Crystal; Method; Remark; Result
Si-Sr-Y-O glass (cation ratio Si:Sr:Y = 74:13:13); r2SCAN meta-GGA; a learned potential made the glass; static dielectric constant 6.74
(La₀.₇₇Lu₀.₂₃)₂O₃ glass; r2SCAN+rVV10; a learned potential made the glass; "density 6.722 g/cm³; Young's modulus 79.7 GPa; mean coordination of the cations 6.13; mean bond length 2.399 Å; formation energy -3.65 eV/atom"
germanium-tellurium-selenium glass (47 at.% Ge, 14 at.% Te and 39 at.% Se); r2SCAN+rVV10; a learned potential made the glass; "density 4.982 g/cm³; Young's modulus 29.2 GPa; mean coordination 2.90; mean bond length 2.542 Å; formation energy -0.0850 eV/atom"
germanium-silicon-selenium glass (50 at.% Ge, 8 at.% Si and 42 at.% Se); r2SCAN with HSE06's shift; "a learned potential made the glass; this method failed a lab check: Tauc gap, between like materials"; calculated Tauc gap 0.675 eV
amorphous Si45Al38Ba17 oxynitride with 24% N; r2SCAN meta-GGA; a learned potential made the glass; static dielectric constant 8.31
(Al₀.₅₆Sc₀.₂₈La₀.₁₆)₂O₃ glass; r2SCAN+rVV10; a learned potential made the glass; "density 4.018 g/cm³; Young's modulus 115 GPa; mean coordination of the cations 5.32; mean bond length 2.058 Å; formation energy -3.48 eV/atom"
amorphous Al27Hf26Ta24Nb23 oxide; r2SCAN meta-GGA; a learned potential made the glass; static dielectric constant 14.7
amorphous Nb75Ge25 oxide; r2SCAN meta-GGA; a learned potential made the glass; static dielectric constant 16.0
amorphous Hf46Ta27Y16La11 oxide; r2SCAN with HSE06's shift; a learned potential made the glass; "calculated Tauc gap 4.93 eV; refractive index at 633 nm 2.085"
Si₂₈.₃Ca₁₂.₇O₃₈.₃N₂₀.₆ glass; r2SCAN meta-GGA; a learned potential made the glass; static dielectric constant 8.84
silver-silicon-selenium glass (6 at.% Ag, 25 at.% Si and 69 at.% Se); r2SCAN meta-GGA; a learned potential made the glass; static dielectric constant 10.3
Si-Y-P-O glass (cation ratio Si:Y:P = 51:37:12); r2SCAN+rVV10; a learned potential made the glass; "density 3.498 g/cm³; Young's modulus 83.6 GPa; mean coordination of the cations 4.96; mean bond length 1.962 Å; formation energy -3.24 eV/atom"
Al/Si-doped HfO₂ glass (12 cation % Al and 10 cation % Si); r2SCAN with HSE06's shift; a learned potential made the glass; "calculated Tauc gap 5.61 eV; refractive index at 633 nm 2.016"
Si-Zr-Ca-O glass (cation ratio Si:Zr:Ca = 70:23:7); r2SCAN meta-GGA; a learned potential made the glass; static dielectric constant 6.98
melt-quenched amorphous Al0.63Ca0.17Zr0.12Si0.08O0.757N0.505; r2SCAN+rVV10; a learned potential made the glass; "density 3.376 g/cm³; Young's modulus 151 GPa; mean coordination of the cations 4.65; mean bond length 2.003 Å; formation energy -2.48 eV/atom"
Si₂₈.₁B₄.₃Al₃.₉La₂.₇O₃₇.₈N₂₃.₂ glass; r2SCAN+rVV10; a learned potential made the glass; "density 2.932 g/cm³; Young's modulus 121 GPa; mean coordination of the cations 4.13; mean bond length 1.784 Å; formation energy -2.21 eV/atom"
amorphous Si52Y21Mg17Al10 oxynitride with 20% N; r2SCAN meta-GGA; a learned potential made the glass; static dielectric constant 10.1
Si-Mg-Ta-O glass (cation ratio Si:Mg:Ta = 42:38:20); r2SCAN meta-GGA; a learned potential made the glass; formation energy -2.93 eV/atom
Ta-Al-O glass (cation ratio Ta:Al = 52:48); r2SCAN+rVV10; a learned potential made the glass; "density 6.095 g/cm³; Young's modulus 120 GPa; mean coordination of the cations 5.22; mean bond length 1.906 Å; formation energy -3.09 eV/atom"
Al-Hf-W-Nb-O glass (cation ratio Al:Hf:W:Nb = 27:26:24:23); r2SCAN+rVV10; a learned potential made the glass; "density 5.617 g/cm³; Young's modulus 78.2 GPa; mean coordination of the cations 5.21; mean bond length 1.926 Å; formation energy -2.93 eV/atom"
Si₃₉.₃Al₂.₅O₉.₉N₄₈.₃ glass; r2SCAN+rVV10; a learned potential made the glass; "density 3.023 g/cm³; Young's modulus 241 GPa; mean coordination of the cations 4.05; mean bond length 1.737 Å; formation energy -1.36 eV/atom"
SiC₀.₀₈₁N₀.₀₈₁ glass (density 2.292 g/cm³); r2SCAN+rVV10; a learned potential made the glass; "Young's modulus 117 GPa; mean bond length 2.254 Å; formation energy 0.177 eV/atom; pressure -3.0 GPa"
IZO glass (In:Zn = 81:19); r2SCAN meta-GGA; a learned potential made the glass; static dielectric constant 15.8
non-crystalline molybdenum-copper-hafnium (75 at.% Mo, 15 at.% Cu and 10 at.% Hf); r2SCAN meta-GGA; a learned potential made the glass; "density 10.32 g/cm³; mean coordination 12.7; mean bond length 2.865 Å; formation energy 0.280 eV/atom"
La-doped Ta₂O₅ glass (11 cation % La); r2SCAN meta-GGA; a learned potential made the glass; static dielectric constant 19.3
silver-arsenic-selenium glass (23 at.% Ag, 42 at.% As and 35 at.% Se); r2SCAN with HSE06's shift; "a learned potential made the glass; this method failed a lab check: Tauc gap, between like materials"; calculated Tauc gap 0.673 eV
amorphous Al39Si31Hf21Zr9 oxynitride with 44% N; r2SCAN+rVV10; a learned potential made the glass; "density 4.907 g/cm³; Young's modulus 164 GPa; mean coordination of the cations 4.74; mean bond length 1.922 Å; formation energy -2.38 eV/atom"
amorphous Ge33As30Sb6Te31; r2SCAN+rVV10; a learned potential made the glass; "density 5.421 g/cm³; Young's modulus 34.2 GPa; mean coordination 3.05; mean bond length 2.609 Å; formation energy 0.0876 eV/atom"
In-Al-Zn-O glass (cation ratio In:Al:Zn = 66:22:12); r2SCAN+rVV10; a learned potential made the glass; "density 6.062 g/cm³; Young's modulus 109 GPa; mean coordination of the cations 5.24; mean bond length 2.077 Å; formation energy -2.07 eV/atom"
(Hf₀.₆₂Ti₀.₃₈)O₂ glass; r2SCAN with HSE06's shift; a learned potential made the glass; "calculated Tauc gap 4.34 eV; refractive index at 633 nm 2.187"
Si₂₆.₈Zr₈.₉Al₄.₉O₂₀.₂N₃₉.₂ glass; r2SCAN with HSE06's shift; a learned potential made the glass; "calculated Tauc gap 3.56 eV; refractive index at 633 nm 2.093"
germanium-antimony-tellurium-sulfur glass (43 at.% Ge, 5 at.% Sb, 44 at.% Te and 8 at.% S); r2SCAN with HSE06's shift; "a learned potential made the glass; this method failed a lab check: Tauc gap, between like materials"; calculated Tauc gap 0.421 eV